Calculated properties

## CsSnBO3 (P213, #198)
DFT-r2SCAN results
linear pressure coefficient of E_g: 18.7 meV/GPa
computed slope of E_g versus the natural logarithm of volume: -0.44 eV
bulk modulus −V(∂P/∂V): 23.7 GPa

## ordered SrTe0.8S0.2 (I4/mmm, #139)
r²SCAN+rVV10 results
electron DOS effective mass: 0.60 m_0
effective density of states at the conduction band edge at 300 K: 1.2e+19 per cm³
energy separation between the two lowest conduction bands: 0.06 eV
hole effective mass: 0.66 m_0
density of states effective mass of holes: 1.2 m_0
hole effective density of states (Nv) at 300 K: 3.3e+19 per cm³